## PdScY (space group P31m, #157), point defect $\mathrm{Va_{Pd}}^{×}$ (9-fold site), supercell size: 27 atoms, reference: pure elements
r²SCAN results
ΔE$_f$: 3.34 eV

## Zn$_3$Hg$_3$CdTe$_7$ (space group R3m, #160), point defect $\mathrm{Va_{Hg}}^{×}$ (site 3 of 3), supercell size: 42 atoms, reference: pure elements
PBEsol results
remark: doubtful
ΔE$_f$: 1.29 eV

## RbLaS2 (space group R-3m, rhombohedral), neutral vacancy on the Rb sublattice (VRb), 28-atom cell, from the pure elements
PBEsol results
ΔE$_f$: 3.65 eV

## Zn$_8$Ti$_3$Zr (space group P3m1, #156), point defect $\mathrm{Va_{Ti}}^{×}$ (next to 1 Ti, 12 Zn and 3 Zr), supercell size: 36 atoms, reference: pure elements
PET-OMat-S (machine-learned potential) results
ΔE$_f$: 1.90 eV

## Mo$_2$SSe$_3$ (space group Pmm2, #25), point defect $\mathrm{Va_{Se}}^{×}$ (site 3 of 3), supercell size: 48 atoms, reference: pure elements
LDA results
remark: doubtful: it includes the strain energy of another functional's geometry
ΔE$_f$: 3.00 eV

## Ta$_3$Ba$_2$NaO$_9$ (space group P$\bar{3}$m1, #164), point defect $\mathrm{Ba_{i}}^{×}$, supercell size: 30 atoms, reference: pure elements
HSE06 results
remark: doubtful: it includes the strain energy of another functional's geometry
ΔE$_f$: 10.55 eV

## MnTe$_2$ (space group Cmcm, #63), point defect $\mathrm{Va_{Mn}}^{×}$, supercell size: 24 atoms, chemical potential limit: Te-rich
PET-OMat-S (machine-learned potential) results
remark: doubtful: it includes the strain energy of another functional's geometry
ΔE$_f$: 0.64 eV

## Ga$_5$Ag$_2$Mg (space group Pbam, #55), point defect $\mathrm{Va_{Ga}}^{×}$ (next to 4 Ag, 6 Ga and 2 Mg), supercell size: 32 atoms, reference: pure elements
r²SCAN results
ΔE$_f$: -0.15 eV

## Al$_3$RhIr$_2$Zr$_3$ (space group P31m, #157), point defect $\mathrm{Al_{Ir}}^{×}$, supercell size: 27 atoms, reference: pure elements
r2SCAN+SOC results
remark: doubtful: it includes the strain energy of another functional's geometry
ΔE$_f$: 1.45 eV

## Hf2Pd (space group Fd-3m), neutral Pd-on-Hf antisite (14-fold site), 24-atom cell, Hf-rich
PET-MAD-S 1.6 (machine-learned potential) results
ΔE$_f$: 0.85 eV

## Sn$_2$Ir$_2$Ca (space group P4/nmm, #129), point defect $\mathrm{Va_{Ir}}^{×}$ (4-fold site), supercell size: 30 atoms, reference: pure elements
r²SCAN results
ΔE$_f$: 0.64 eV

## Ga$_3$Co$_2$Ti$_3$ (space group P31m, #157), point defect $\mathrm{Va_{Co}}^{×}$, supercell size: 24 atoms, reference: pure elements
PBEsol results
ΔE$_f$: 1.28 eV

## portlandite CaH$_2$O$_2$, point defect $\mathrm{Va_{O}}^{×}$, supercell size: 45 atoms, reference: pure elements
HSE06+D3(BJ) results
remark: doubtful: it includes the strain energy of another functional's geometry
ΔE$_f$: 4.25 eV

## NiZrSi (space group Pnma, #62), point defect $\mathrm{Va_{Si}}^{×}$, supercell size: 24 atoms, reference: pure elements
r2SCAN+SOC results
ΔE$_f$: 3.71 eV

## murdochite-type MnMg$_6$O$_8$, point defect $\mathrm{Va_{O}}^{×}$ (6-fold site), supercell size: 30 atoms, reference: pure elements
r²SCAN results
ΔE$_f$: 7.37 eV

## CdMgTe$_2$ (space group C2/m, #12), point defect $\mathrm{Cd_{Te}}^{×}$ (next to 4 Cd and 2 Mg), supercell size: 48 atoms, reference: pure elements
OFR2 results
remark: doubtful: it includes the strain energy of another functional's geometry
ΔE$_f$: 1.16 eV

## Zr$_2$Hf$_6$C$_3$N$_5$ (space group Cm, #8), point defect $\mathrm{Zr_{Hf}}^{×}$ (site 1 of 6), supercell size: 48 atoms, reference: pure elements
r²SCAN results
ΔE$_f$: -0.16 eV

## Ni$_2$FeMn (space group P4/mmm, #123), point defect $\mathrm{Mn_{Fe}}^{×}$, supercell size: 32 atoms, reference: pure elements
r2SCAN+rVV10 results
ΔE$_f$: -0.69 eV

## Sc2Rh5CuB2 (space group P4/mbm), neutral Sc-on-Rh antisite (4-fold site), 40-atom cell, from the pure elements
PET-MAD-S 1.6 (machine-learned potential) results
ΔE$_f$: 1.78 eV

## Cr$_4$TaTi (space group F$\bar{4}$3m, #216), point defect $\mathrm{Va_{Cr}}^{×}$, supercell size: 24 atoms, reference: pure elements
r²SCAN results
ΔE$_f$: 3.19 eV

## Al$_2$GaP$_3$ (space group P6$_3$mc, #186), point defect $\mathrm{Va_{P}}^{×}$ (next to 3 Al and 1 Ga), supercell size: 36 atoms, reference: pure elements
SevenNet-0+D3(BJ) (machine-learned potential) results
ΔE$_f$: 3.35 eV

## AlIn$_5$As$_5$Sb (space group P3m1, #156), point defect $\mathrm{Va_{As}}^{×}$ (site 5 of 5), supercell size: 36 atoms, reference: pure elements
LDA results
remark: doubtful: it includes the strain energy of another functional's geometry
ΔE$_f$: 2.83 eV

## Al$_2$GaN$_3$ (space group I$\bar{4}$m2, #119), point defect $\mathrm{Va_{N}}^{×}$ (next to 2 Al and 2 Ga), supercell size: 54 atoms, reference: pure elements
LDA results
remark: doubtful: it includes the strain energy of another functional's geometry
ΔE$_f$: 5.33 eV

## Mo$_5$V$_3$N$_8$ (space group P2/m, #10), point defect $\mathrm{Va_{N}}^{×}$ (site 2 of 4), supercell size: 32 atoms, reference: pure elements
HSE06 results
remark: doubtful: it includes the strain energy of another functional's geometry
ΔE$_f$: 2.22 eV

## PtLa$_6$Se$_3$S$_2$ (space group P$\bar{1}$, #2), point defect $\mathrm{Va_{La}}^{×}$ (next to 2 Pt, 1 S and 3 Se), supercell size: 36 atoms, reference: pure elements
PBEsol results
ΔE$_f$: 3.26 eV

## Zn$_2$CdMgTe$_4$ (space group I$\bar{4}$, #82), point defect $\mathrm{Va_{Cd}}^{×}$, supercell size: 40 atoms, reference: pure elements
PET-MAD-S 1.6+D3(BJ) (machine-learned potential) results
ΔE$_f$: 2.40 eV

## Pd$_2$BaPSb (space group I4/mmm, #139), point defect $\mathrm{Va_{Ba}}^{×}$, supercell size: 30 atoms, reference: pure elements
r2SCAN+SOC results
remark: doubtful: it includes the strain energy of another functional's geometry
ΔE$_f$: 4.46 eV

## TiZrHf$_2$S$_8$ (space group P3m1, #156), point defect $\mathrm{Va_{S}}^{×}$ (site 6 of 8), supercell size: 36 atoms, reference: pure elements
vdW-DF-C09 results
remark: doubtful: it includes the strain energy of another functional's geometry
ΔE$_f$: 2.15 eV

## AuCaSrSi$_3$ (space group Fmmm, #69), point defect $\mathrm{Sr_{Ca}}^{×}$, supercell size: 24 atoms, reference: pure elements
MS-B86bl results
remark: doubtful: it includes the strain energy of another functional's geometry
ΔE$_f$: 0.07 eV

## ScCu3Ga2 (space group P63/mmc), neutral H interstitial, 36-atom cell, from the pure elements
r2SCAN+SOC results
remark: doubtful: it includes the strain energy of another functional's geometry
ΔE$_f$: -0.26 eV

## SnNaF$_2$Cl (space group P2$_1$/m, #11), point defect $\mathrm{Va_{Cl}}^{×}$, supercell size: 30 atoms, reference: pure elements
r²SCAN results
ΔE$_f$: 3.49 eV

## Ga2AlN2As (space group Pm), neutral As-on-Ga antisite (site 1 of 4), 24-atom cell, from the pure elements
PBEsol results
ΔE$_f$: 2.52 eV